Relaxed structures from a DFT study of the reaction O-In(NMe2)2* + H2O → O-In(NMe2)(OH)* + HNMe2 (co-reactant's ligand exchange; following O-H* + In(NMe2)3 → O-In(NMe2)2* + HNMe2; the grafted In is bonded to one O and two OH of the surface) on hydroxylated β-Ga2O3(010), with 5.8 terminal OH and 5.8 bridging OH per nm²

They can include metastable forms and reference structures, such as a clean host or a free molecule. Learned potentials proposed many of the starting structures, and made any amorphous part.

A slab (C2Ga48H38InNO89), relaxed in r2SCAN+rVV10 with the first 64 atoms held:
179
Lattice="11.595 0 0 -2.9132 11.8541 0 0 0 30" pbc="T T F"
H 0.086 2.013 6
H 5.876 2.017 6.003
H 3.481 5.823 6.08
H 9.279 5.826 6.08
H 0.776 6.104 6.14
H 6.575 6.106 6.142
H 3.143 9.469 6.338
H 8.938 9.467 6.337
O 2.661 6.245 6.366
O 8.458 6.245 6.366
O -0.102 5.953 6.536
O 5.697 5.956 6.538
O 8.56 10.249 6.75
O 2.764 10.25 6.752
O -0.211 1.915 6.909
O 5.583 1.913 6.912
H -0.789 7.461 7.334
H 5.008 7.463 7.335
H 4.661 0.448 7.402
H 10.461 0.448 7.402
H -1.98 11.414 7.382
H 3.818 11.414 7.382
H 4.384 3.201 7.571
H 10.173 3.206 7.567
Ga 0.117 4.928 8.009
Ga 5.914 4.929 8.009
Ga 2.827 6.977 7.999
Ga 8.624 6.977 8
O 1.466 0.061 8.066
O 7.262 0.062 8.067
O -1.32 7.886 8.054
O 4.476 7.888 8.054
O 1.3 11.826 8.138
O 7.098 11.827 8.137
O 1.547 3.789 8.156
O 7.344 3.789 8.156
O 4.306 3.982 8.152
O 10.102 3.982 8.155
O 1.374 8.075 8.206
O 7.172 8.075 8.206
Ga 1.709 9.922 8.244
Ga 7.506 9.922 8.244
Ga 1.116 1.959 8.26
Ga 6.912 1.959 8.261
Ga 2.921 4.041 9.534
Ga 8.717 4.042 9.535
Ga 4.236 1.048 9.644
Ga 10.034 1.049 9.644
O 2.686 2.036 9.598
O 8.483 2.036 9.598
O 0.06 5.902 9.586
O 5.857 5.903 9.587
O 2.857 5.961 9.554
O 8.654 5.961 9.554
Ga -0.03 7.827 9.558
Ga 5.768 7.827 9.558
O 0.17 9.834 9.603
O 5.967 9.835 9.604
Ga -1.381 10.825 9.586
Ga 4.416 10.825 9.586
O 2.834 9.941 9.747
O 8.632 9.941 9.747
O 0.026 1.931 9.768
O 5.823 1.93 9.769
O -1.285 7.875 11.045
O 1.54 3.855 11.134
O 7.337 3.855 11.133
O 4.146 3.983 11.054
O 9.935 3.986 11.075
Ga -0.045 4.837 11.073
Ga 5.762 4.844 11.078
Ga 2.903 6.997 11.074
Ga 8.696 7.006 11.067
O 4.504 7.885 11.051
O 1.333 8.004 11.14
O 7.127 8.011 11.134
O 4.394 11.822 11.146
O 4.276 0.043 11.185
O 10.075 0.045 11.183
Ga 1.327 1.873 11.221
Ga 7.127 1.884 11.217
Ga 1.551 9.987 11.207
Ga 7.349 9.988 11.208
O -1.4 11.817 11.156
O 8.572 2.064 12.645
Ga 2.971 4.046 12.563
Ga 8.77 4.057 12.618
O 0.051 5.883 12.589
O 5.824 5.902 12.585
O 2.837 5.971 12.604
O 8.607 5.978 12.588
Ga -0.106 7.802 12.562
Ga 5.675 7.814 12.572
O 0.103 9.793 12.645
O 5.898 9.794 12.635
Ga 4.349 1.069 12.718
Ga 10.147 1.075 12.715
O 0.161 1.944 12.741
O 5.96 1.933 12.741
O 2.768 2.059 12.654
O 2.721 9.916 12.732
O 8.521 9.929 12.733
Ga -1.467 10.807 12.705
Ga 4.327 10.802 12.683
O 4.258 3.985 14.02
O -1.372 7.847 14.024
O 9.986 4.073 14.119
Ga 0.015 4.858 14.106
Ga 5.853 4.88 14.115
Ga 2.859 6.982 14.142
Ga 8.634 6.968 14.124
O 4.429 7.877 14.098
O 7.084 7.971 14.14
O 4.279 0.02 14.232
O 10.095 0.032 14.225
Ga 7.231 1.905 14.224
O 1.592 3.887 14.183
O 7.406 3.909 14.151
O 1.275 7.941 14.177
Ga 1.456 9.951 14.212
Ga 7.255 9.981 14.212
O 4.376 11.82 14.216
Ga 1.405 1.893 14.26
O -1.43 11.828 14.254
Ga 3.173 3.993 15.514
Ga 5.693 7.82 15.521
Ga -0.271 7.87 15.533
O 2.823 2.143 15.614
O 8.601 2.118 15.587
O 5.708 5.913 15.59
O 0.066 9.717 15.58
O 5.848 9.725 15.572
O 5.901 1.929 15.721
O 0.053 1.957 15.676
Ga 8.831 4.035 15.718
O 0.17 5.943 15.652
O 2.764 5.896 15.676
O 8.635 6.02 15.706
O 2.761 9.853 15.73
O 8.55 9.894 15.728
Ga 4.256 1.016 15.789
Ga 10.033 1.025 15.785
Ga -1.395 10.806 15.798
Ga 4.391 10.796 15.753
H 1.809 5.941 15.929
H -0.097 2.788 16.181
H -0.361 5.41 16.33
H 6.456 1.502 16.41
H 9.18 6.518 16.377
H 2.213 10.228 16.452
H 8.011 10.295 16.45
O 10.434 4.086 16.815
O -1.262 7.561 17.063
O 4.074 4.097 17.179
O 7.564 4.1 17.196
O 4.422 0.033 17.303
O 4.36 11.823 17.265
O 7.287 11.841 17.264
O 5.721 7.584 17.384
O -1.23 11.512 17.445
H 7.44 3.196 17.505
H -1.589 8.358 17.492
In 5.832 5.368 17.586
H 0.888 0.134 17.713
H 3.998 3.284 17.69
H 10.211 4.127 17.749
H 0.615 11.72 17.657
H 3.514 11.698 17.723
H 6.416 11.735 17.674
H 5.747 8.332 17.985
N 5.816 5.35 19.646
H 7.203 6.928 19.763
H 4.649 3.613 19.861
H 6.387 3.329 20.136
H 7.911 5.345 20.136
C 6.999 5.96 20.228
C 5.565 4.06 20.257
H 5.417 4.183 21.339
H 6.84 6.137 21.301

A slab (C2Ga48H38InNO89), relaxed in r2SCAN+rVV10 with the first 64 atoms held:
179
Lattice="11.595 0 0 -2.9132 11.8541 0 0 0 30" pbc="T T F"
H 0.086 2.013 6
H 5.876 2.017 6.003
H 3.481 5.823 6.08
H 9.279 5.826 6.08
H 0.776 6.104 6.14
H 6.575 6.106 6.142
H 3.143 9.469 6.338
H 8.938 9.467 6.337
O 2.661 6.245 6.366
O 8.458 6.245 6.366
O -0.102 5.953 6.536
O 5.697 5.956 6.538
O 8.56 10.249 6.75
O 2.764 10.25 6.752
O -0.211 1.915 6.909
O 5.583 1.913 6.912
H -0.789 7.461 7.334
H 5.008 7.463 7.335
H 4.661 0.448 7.402
H 10.461 0.448 7.402
H -1.98 11.414 7.382
H 3.818 11.414 7.382
H 4.384 3.201 7.571
H 10.173 3.206 7.567
Ga 0.117 4.928 8.009
Ga 5.914 4.929 8.009
Ga 2.827 6.977 7.999
Ga 8.624 6.977 8
O 1.466 0.061 8.066
O 7.262 0.062 8.067
O -1.32 7.886 8.054
O 4.476 7.888 8.054
O 1.3 11.826 8.138
O 7.098 11.827 8.137
O 1.547 3.789 8.156
O 7.344 3.789 8.156
O 4.306 3.982 8.152
O 10.102 3.982 8.155
O 1.374 8.075 8.206
O 7.172 8.075 8.206
Ga 1.709 9.922 8.244
Ga 7.506 9.922 8.244
Ga 1.116 1.959 8.26
Ga 6.912 1.959 8.261
Ga 2.921 4.041 9.534
Ga 8.717 4.042 9.535
Ga 4.236 1.048 9.644
Ga 10.034 1.049 9.644
O 2.686 2.036 9.598
O 8.483 2.036 9.598
O 0.06 5.902 9.586
O 5.857 5.903 9.587
O 2.857 5.961 9.554
O 8.654 5.961 9.554
Ga -0.03 7.827 9.558
Ga 5.768 7.827 9.558
O 0.17 9.834 9.603
O 5.967 9.835 9.604
Ga -1.381 10.825 9.586
Ga 4.416 10.825 9.586
O 2.834 9.941 9.747
O 8.632 9.941 9.747
O 0.026 1.931 9.768
O 5.823 1.93 9.769
O -1.285 7.875 11.046
O 4.504 7.886 11.046
O 1.538 3.855 11.132
O 7.339 3.853 11.131
O 4.145 3.983 11.051
O 9.937 3.984 11.074
Ga -0.047 4.84 11.075
Ga 5.764 4.84 11.074
Ga 2.901 7.004 11.068
Ga 8.697 7.005 11.068
O 1.33 8.01 11.141
O 7.127 8.009 11.131
O 4.273 0.046 11.189
O 10.077 0.045 11.182
Ga 1.327 1.873 11.221
Ga 7.129 1.878 11.213
Ga 1.551 9.991 11.21
Ga 7.347 9.988 11.207
O -1.4 11.817 11.155
O 4.396 11.816 11.152
O 8.573 2.058 12.644
Ga 2.965 4.053 12.555
Ga 8.77 4.054 12.615
O 0.043 5.885 12.592
O 5.826 5.898 12.579
O 2.822 5.975 12.593
O 8.611 5.974 12.587
Ga -0.11 7.807 12.566
Ga 5.679 7.811 12.565
O 5.898 9.792 12.631
Ga 4.351 1.075 12.724
Ga 10.15 1.071 12.717
O 0.162 1.944 12.739
O 5.966 1.928 12.732
O 2.768 2.064 12.656
O 0.102 9.798 12.653
O 2.715 9.924 12.738
O 8.523 9.926 12.73
Ga -1.468 10.81 12.705
Ga 4.328 10.8 12.697
O 4.236 4.022 14.013
O -1.381 7.841 14.03
O 7.412 3.913 14.15
O 9.982 4.068 14.123
Ga 0.005 4.859 14.108
Ga 5.85 4.874 14.107
Ga 2.844 6.981 14.132
Ga 8.627 6.955 14.13
O 4.418 7.868 14.077
O 7.082 7.96 14.134
O 10.097 0.024 14.223
Ga 7.24 1.882 14.218
O 1.58 3.89 14.181
O 1.263 7.942 14.18
Ga 1.459 9.967 14.223
Ga 7.265 9.971 14.211
O 4.364 11.809 14.242
O 4.294 0.044 14.254
Ga 1.401 1.894 14.259
O -1.424 11.831 14.253
Ga 3.151 3.994 15.504
Ga 5.657 7.825 15.506
Ga -0.275 7.878 15.532
O 5.865 9.712 15.548
O 5.834 2.048 15.588
O 8.6 2.103 15.577
O 2.804 2.151 15.622
O 5.74 5.918 15.585
O 0.072 9.723 15.589
O 0.039 1.957 15.668
Ga 8.801 4.013 15.703
O 0.158 5.937 15.661
O 2.756 5.901 15.672
O 8.623 6 15.715
O 2.772 9.848 15.715
O 8.565 9.897 15.732
Ga 10.027 1.009 15.791
Ga 4.263 1.05 15.806
Ga -1.386 10.819 15.805
Ga 4.41 10.787 15.788
H 1.806 5.951 15.936
H -0.104 2.781 16.179
H 6.228 2.519 16.342
H -0.381 5.427 16.337
H 9.184 6.492 16.377
H 8.024 10.31 16.448
H 2.247 10.181 16.469
O 10.365 4.077 16.843
O 7.372 3.99 17.103
O -1.265 7.559 17.063
O 4.059 4.113 17.175
O 4.49 0.114 17.332
O 7.312 11.83 17.266
O 5.448 7.612 17.367
O -1.201 11.543 17.441
O 4.519 11.533 17.424
H -1.611 8.355 17.476
In 5.782 5.403 17.581
H 0.911 0.151 17.713
H 6.434 11.688 17.659
H 0.694 11.777 17.698
H 3.644 11.804 17.736
H 3.942 3.354 17.758
H 7.596 3.393 17.826
H 10.182 4.117 17.785
H 5.538 8.385 17.932
N 5.886 5.134 19.616
H 7.989 5.201 19.67
H 3.809 5.334 19.884
C 7.127 5.545 20.248
C 4.744 5.629 20.365
H 7.223 6.637 20.373
H 4.732 6.727 20.482
H 7.202 5.102 21.25
H 4.747 5.2 21.377

A slab (C2Ga48H38InNO89), relaxed in r2SCAN+rVV10 with the first 64 atoms held:
179
Lattice="11.595 0 0 -2.9132 11.8541 0 0 0 30" pbc="T T F"
H 0.086 2.013 6
H 5.876 2.017 6.003
H 3.481 5.823 6.08
H 9.279 5.826 6.08
H 0.776 6.104 6.14
H 6.575 6.106 6.142
H 3.143 9.469 6.338
H 8.938 9.467 6.337
O 2.661 6.245 6.366
O 8.458 6.245 6.366
O -0.102 5.953 6.536
O 5.697 5.956 6.538
O 8.56 10.249 6.75
O 2.764 10.25 6.752
O -0.211 1.915 6.909
O 5.583 1.913 6.912
H -0.789 7.461 7.334
H 5.008 7.463 7.335
H 4.661 0.448 7.402
H 10.461 0.448 7.402
H -1.98 11.414 7.382
H 3.818 11.414 7.382
H 4.384 3.201 7.571
H 10.173 3.206 7.567
Ga 0.117 4.928 8.009
Ga 5.914 4.929 8.009
Ga 2.827 6.977 7.999
Ga 8.624 6.977 8
O 1.466 0.061 8.066
O 7.262 0.062 8.067
O -1.32 7.886 8.054
O 4.476 7.888 8.054
O 1.3 11.826 8.138
O 7.098 11.827 8.137
O 1.547 3.789 8.156
O 7.344 3.789 8.156
O 4.306 3.982 8.152
O 10.102 3.982 8.155
O 1.374 8.075 8.206
O 7.172 8.075 8.206
Ga 1.709 9.922 8.244
Ga 7.506 9.922 8.244
Ga 1.116 1.959 8.26
Ga 6.912 1.959 8.261
Ga 2.921 4.041 9.534
Ga 8.717 4.042 9.535
Ga 4.236 1.048 9.644
Ga 10.034 1.049 9.644
O 2.686 2.036 9.598
O 8.483 2.036 9.598
O 0.06 5.902 9.586
O 5.857 5.903 9.587
O 2.857 5.961 9.554
O 8.654 5.961 9.554
Ga -0.03 7.827 9.558
Ga 5.768 7.827 9.558
O 0.17 9.834 9.603
O 5.967 9.835 9.604
Ga -1.381 10.825 9.586
Ga 4.416 10.825 9.586
O 2.834 9.941 9.747
O 8.632 9.941 9.747
O 0.026 1.931 9.768
O 5.823 1.93 9.769
O -1.289 7.876 11.041
O 7.337 3.844 11.127
O 1.542 3.852 11.139
O 4.146 3.98 11.053
O 9.947 3.972 11.052
Ga -0.04 4.834 11.064
Ga 5.761 4.842 11.069
Ga 2.91 7.003 11.073
Ga 8.692 7.007 11.069
O 4.513 7.886 11.061
O 1.333 8.009 11.141
O 7.13 8.017 11.139
O 4.276 0.043 11.187
O 10.074 0.045 11.183
Ga 1.328 1.871 11.222
Ga 7.126 1.868 11.214
Ga 1.551 9.987 11.209
Ga 7.348 9.986 11.216
O -1.394 11.818 11.155
O 4.387 11.814 11.154
O 8.573 2.046 12.647
Ga 8.774 4.039 12.566
Ga 2.981 4.051 12.568
O 0.055 5.893 12.571
O 5.836 5.898 12.564
O 2.838 5.978 12.606
O 8.615 5.954 12.579
Ga -0.118 7.81 12.561
Ga 5.674 7.818 12.615
O 5.895 9.809 12.644
Ga 4.346 1.063 12.725
Ga 10.156 1.059 12.725
O 0.173 1.922 12.747
O 5.957 1.93 12.739
O 2.772 2.061 12.659
O 0.091 9.799 12.655
O 2.706 9.924 12.745
O 8.511 9.963 12.748
Ga -1.473 10.824 12.715
Ga 4.321 10.799 12.701
O 4.27 3.982 14.018
O 10.068 3.997 14.023
O -1.412 7.818 14.006
O 7.437 3.883 14.134
Ga 0.055 4.87 14.074
Ga 5.875 4.866 14.08
Ga 2.868 7.027 14.123
Ga 8.58 6.95 14.12
O 4.44 7.901 14.12
O 7.075 7.988 14.126
Ga 7.219 1.886 14.219
O 1.61 3.89 14.183
O 1.247 7.939 14.177
Ga 1.434 9.954 14.223
Ga 7.238 9.971 14.234
O 4.362 11.815 14.243
O 4.279 0.033 14.253
O 10.073 0.041 14.254
Ga 1.424 1.903 14.264
O -1.413 11.843 14.267
Ga 3.215 4.023 15.533
Ga 8.952 3.985 15.543
O 5.757 5.912 15.511
Ga -0.341 7.871 15.524
O 8.575 2.148 15.633
O 2.839 2.181 15.642
O 0.138 5.932 15.649
O 2.708 5.912 15.649
O 8.625 5.863 15.636
O 0.035 9.705 15.592
O 5.845 9.729 15.613
O 0.048 1.947 15.677
O 5.895 1.994 15.714
Ga 5.687 7.832 15.666
O 2.732 9.852 15.731
O 8.556 9.928 15.744
Ga 4.269 1.041 15.805
Ga 10.015 1.026 15.817
Ga -1.394 10.835 15.822
Ga 4.372 10.774 15.786
H 1.737 5.924 15.855
H -0.038 2.746 16.231
H -0.395 5.415 16.325
H 9.112 6.386 16.34
H 6.465 1.659 16.436
H 2.193 10.202 16.469
H 8.008 10.301 16.471
O 10.352 4.068 16.836
H 3.617 7.076 16.952
O -1.418 7.512 16.986
O 4.065 4.243 17.221
O 7.01 7.559 17.154
H 9.566 8.229 17.191
O 10.174 0.019 17.31
O 4.433 0.072 17.326
O 4.469 7.426 17.254
O 4.37 11.812 17.281
O -1.215 11.582 17.448
In 5.773 5.716 17.551
H 0.902 0.2 17.716
H 4.078 3.423 17.726
H 10.043 4.148 17.744
H 3.519 11.73 17.736
H 6.377 11.746 17.69
H 0.624 11.774 17.682
H 6.838 8.274 17.778
H 6.01 2.707 18.324
N 7.188 4.455 18.377
H 8.551 6.013 18.772
C 6.775 3.18 18.942
H 7.631 2.492 18.964
C 8.178 5.095 19.231
H 9.028 4.412 19.388
H 6.388 3.258 19.97
H 7.806 5.332 20.24
